Computed values

At the LDA on r2SCAN+rVV10 geometries level, a vacuum-separated ZrO₂ (001) slab containing 6 cation planes and constructed from the non-centrosymmetric orthorhombic structure (space group Pca2_1) (polar axis c, 1×2 cell, with 2 × (OH⁻ added on the positive face and H⁺ added on the negative face), doped with 1 Sn for Zr per 53 Å² cell, dopants in the outermost cation layer at the polarization's negative face) (remark: not checked against measurements) shows a solution energy (taking up rutile SnO2 and giving off monoclinic ZrO2) of 0.124 eV per Sn.